Computed values

r²SCAN+rVV10 predicts that CeAgTeSe [R3̄m] has a m* of holes parallel to the (001) plane of 13 m₀ and a hole effective mass along the c axis of 18 m₀.
r²SCAN+rVV10 predicts that CuPS₄ [C2/c] has a V/N of 24.1 Å³/atom.